Computed values

Calculations on a (11-20)-oriented ordered Cs0.5K0.5Br surface (P-3m1, trigonal) (7.1 Å film) with PBE+D3(BJ) (remark: doubtful: it includes the strain energy of another functional's geometry) yield an E_surf of 0.3 J/m^2.